Within rev-vdW-DF2, cyclo[CH2CH2CH2CH2CH2CH2CH2CH2]* on Ir(100) (remark: this method missed its lab check on binding energies) is found to have a Gibbs free energy change on adsorption (harmonic) at 200 °C and 10 Pa of 0.31 eV, a Gibbs free energy change on adsorption (harmonic) at 300 °C and 10 Pa of 0.56 eV and a Gibbs free energy change on adsorption (harmonic) at 400 °C and 10 Pa of 0.81 eV.
Within optB88-vdW//rev-vdW-DF2, CH3CH2CH3 adsorbed on CoSi2(110) exposing both Co and Si atoms (remark: the same calculation in rev-vdW-DF2 missed its lab check on binding energies) is found to have a Gibbs free energy change on adsorption (harmonic) at 200 °C and 10 Pa of 0.63 eV, a Gibbs free energy change on adsorption (harmonic) at 300 °C and 10 Pa of 0.85 eV and a Gibbs free energy change on adsorption (harmonic) at 400 °C and 10 Pa of 1.07 eV.
Within optB88-vdW//rev-vdW-DF2, CH3NCCH2 on η2-CuAl(001), Al/Cu termination, axes chosen so that b < c < a (remark: the same calculation in rev-vdW-DF2 missed its lab check on binding energies) is found to have a Gibbs free energy change on adsorption (harmonic) at 200 °C and 10 Pa of -1.42 eV, a Gibbs free energy change on adsorption (harmonic) at 300 °C and 10 Pa of -1.12 eV and a Gibbs free energy change on adsorption (harmonic) at 400 °C and 10 Pa of -0.82 eV.
Within optB88-vdW//rev-vdW-DF2, AlCl adsorbed on Al/Cu-terminated θ-CuAl2(101) (remark: the same calculation in rev-vdW-DF2 missed its lab check on binding energies) is found to have a Gibbs free energy change on adsorption (harmonic) at 200 °C and 10 Pa of -0.64 eV, a Gibbs free energy change on adsorption (harmonic) at 300 °C and 10 Pa of -0.41 eV and a Gibbs free energy change on adsorption (harmonic) at 400 °C and 10 Pa of -0.19 eV.
Al(C2H5)2Cl* on Al-terminated Al3Ti(110) was studied in rev-vdW-DF2 (remark: this method missed its lab check on binding energies; some starts fell apart, so it may be short-lived), where its Gibbs free energy change on adsorption (harmonic) at 200 °C and 10 Pa equals 0.05 eV.
Within r2SCAN+rVV10//rev-vdW-DF2, AlHI2 adsorbed on Al-terminated NiAl(100) (remark: the same calculation in rev-vdW-DF2 missed its lab check on binding energies) is found to have a Gibbs free energy change on adsorption (harmonic) at 200 °C and 10 Pa of -1.74 eV, a Gibbs free energy change on adsorption (harmonic) at 300 °C and 10 Pa of -1.48 eV and a Gibbs free energy change on adsorption (harmonic) at 400 °C and 10 Pa of -1.22 eV.
MoOBr3* on Si-terminated Mo5Si3(110) was studied in r2SCAN+rVV10//rev-vdW-DF2 (remark: the same calculation in rev-vdW-DF2 missed its lab check on binding energies), where its Gibbs free energy change on adsorption (harmonic) at 200 °C and 10 Pa equals -2.22 eV, its Gibbs free energy change on adsorption (harmonic) at 300 °C and 10 Pa equals -1.90 eV and its Gibbs free energy change on adsorption (harmonic) at 400 °C and 10 Pa equals -1.58 eV.
Within r2SCAN+rVV10//rev-vdW-DF2, RuH2(PF3)4 adsorbed on Al/Ru-terminated RuAl(110) (remark: the same calculation in rev-vdW-DF2 missed its lab check on binding energies; a pose with a barely broken bond is lower; some starts fell apart, so it may be short-lived; the slab's lower magnetic state isn't used) is found to have a Gibbs free energy change on adsorption (harmonic) at 200 °C and 10 Pa of -0.09 eV, a Gibbs free energy change on adsorption (harmonic) at 300 °C and 10 Pa of 0.21 eV and a Gibbs free energy change on adsorption (harmonic) at 400 °C and 10 Pa of 0.50 eV.
CH3CCH on Al-terminated D0₂₃-ZrAl3(110) was studied in r2SCAN+rVV10//rev-vdW-DF2 (remark: the same calculation in rev-vdW-DF2 missed its lab check on binding energies), where its Gibbs free energy change on adsorption (harmonic) at 200 °C and 10 Pa equals -1.29 eV, its Gibbs free energy change on adsorption (harmonic) at 300 °C and 10 Pa equals -1.03 eV and its Gibbs free energy change on adsorption (harmonic) at 400 °C and 10 Pa equals -0.76 eV.
Al(Me-amd)(CH3)2 adsorbed on Rh(111) (Me-amd: N,N'-dimethylacetamidinate) was studied in optB88-vdW//rev-vdW-DF2 (remark: the same calculation in rev-vdW-DF2 missed its lab check on binding energies; some starts fell apart, so it may be short-lived), where its Gibbs free energy change on adsorption (harmonic) at 400 °C and 10 Pa equals -0.12 eV.
iPr-dad adsorbed on Ni/Si-terminated NiSi(010) (axes b < a < c) (iPr-dad: 1,4-diisopropyl-1,4-diazabutadiene) was studied in optB88-vdW//rev-vdW-DF2 (remark: the same calculation in rev-vdW-DF2 missed its lab check on binding energies), where its Gibbs free energy change on adsorption (harmonic) at 200 °C and 10 Pa equals -1.74 eV, its Gibbs free energy change on adsorption (harmonic) at 300 °C and 10 Pa equals -1.42 eV and its Gibbs free energy change on adsorption (harmonic) at 400 °C and 10 Pa equals -1.10 eV.
Al(dmap)(CH3)2 adsorbed on Al-terminated Ni2Al3(10-11) (dmap: 1-dimethylamino-2-propoxide) was studied in r2SCAN+rVV10//rev-vdW-DF2 (remark: the same calculation in rev-vdW-DF2 missed its lab check on binding energies), where its Gibbs free energy change on adsorption (harmonic) at 200 °C and 10 Pa equals -0.20 eV, its Gibbs free energy change on adsorption (harmonic) at 300 °C and 10 Pa equals 0.08 eV and its Gibbs free energy change on adsorption (harmonic) at 400 °C and 10 Pa equals 0.37 eV.
the SiF2 adsorbate on the Si termination of HfSi(210) (axis convention b < c < a) was studied in optB88-vdW//rev-vdW-DF2 (remark: the same calculation in rev-vdW-DF2 missed its lab check on binding energies), where its Gibbs free energy change on adsorption (harmonic) at 200 °C and 10 Pa equals -0.57 eV, its Gibbs free energy change on adsorption (harmonic) at 300 °C and 10 Pa equals -0.32 eV and its Gibbs free energy change on adsorption (harmonic) at 400 °C and 10 Pa equals -0.06 eV.
HfBr4 adsorbed on HfN(100) exposing both Hf and N atoms was studied in optB88-vdW//rev-vdW-DF2 (remark: the same calculation in rev-vdW-DF2 missed its lab check on binding energies), where its Gibbs free energy change on adsorption (harmonic) at 200 °C and 10 Pa equals -3.20 eV, its Gibbs free energy change on adsorption (harmonic) at 300 °C and 10 Pa equals -2.91 eV and its Gibbs free energy change on adsorption (harmonic) at 400 °C and 10 Pa equals -2.63 eV.